crystal, space group, functional, remark, net magnetic moment μ [μB/atom]
monoclinic Dy2O3, #12, DFT (r2SCAN), 4f moments left out, 0.0
HoTcSi, #62, DFT (r2SCAN), 4f moments left out, 0.0
Na2Zn3PdCl12, #162, rev-vdW-DF2, -, 0.0
CaYGe3, #71, DFT (r2SCAN), -, 0.0
NaGaO2, #166, DFT (r2SCAN), -, 0.0
Ca26PoS27, #139, DFT (r2SCAN), -, 0.0
Ac2RuPtGe2, #44, DFT (r2SCAN), -, 0.0
RbBaNbS4, #62, DFT (r2SCAN), -, 0.0
KW2As2, #139, DFT (r2SCAN), -, 0.0
Mg2Ga, #190, DFT (r2SCAN), -, 0.0
MnOCl, #11, r2SCAN+rVV10, -, 0.0
Ba7Al10, #166, DFT (PBE), -, 0.0
NiGa, #198, DFT (r2SCAN), -, 0.0
YRh2Ge2, I4/mmm, DFT (r2SCAN), -, 0.0
brownmillerite-type Sr2In2O5, -, DFT (r2SCAN), -, 0.0
post-aragonite BaCO3, -, DFT (r2SCAN), -, 0.0